Calculated properties

We ran optB86b-vdW on Ta incorporated on the Rh sublattice in tetragonal NbRh in P4/mmm (1 in every 16 substituted) (remark: doubtful: it includes the strain energy of another functional's geometry) and found that its ΔE_sub is 1.34 eV.

We ran r²SCAN+D3(BJ) on Bi substituting for Zr in ZrTiSe4 in P2/m (1 in 4) and found that its ΔE_sub is 4.36 eV.

We ran HSE06 on Pb incorporated on the Al sublattice (site 2 of 4) in trigonal Ga2Al4AsSb5 in P3m1 (1 in every 16 substituted) (remark: doubtful: it includes the strain energy of another functional's geometry) and found that its ΔE_sub is 1.59 eV.

When Lu incorporated on the La sublattice (site 4 of 4) in rhombohedral Ba3La4O9 in R3 (1 in every 8 substituted) is calculated with HSE06, the ΔE_sub is -0.86 eV.